PET-OMAD-S (machine-learned potential) predicts that InGa3Sb3As (R3m, No. 160) has a compression modulus of 49 GPa.
MACE-MPA-0 (machine-learned potential) predicts that CrNi6Si (P4/mmm, No. 123) has a compression modulus of 200 GPa.
PET-OMat-S (machine-learned potential) predicts that Hf8Ru3Au (P4/mmm, No. 123) has a compression modulus of 144 GPa.
GGA-PBEsol predicts that Tl2PdF3Br (Amm2, No. 38) has a compression modulus of 23 GPa.
PET-OMat-S (machine-learned potential) gives FeNiAg2 (P4mm, No. 99) a compression modulus of 112 GPa.
GGA-PBEsol predicts that CoPt4Fe3 (I4/mmm, No. 139) (remark: not the ground state; doubtful) has a compression modulus of 240 GPa.
SevenNet-0 (machine-learned potential) predicts that TiAgCu2 (Pmm2, No. 25) has a compression modulus of 116 GPa.
GGA-PBEsol gives cubic CsCdCl3 (Pm-3m) a compression modulus of 36 GPa.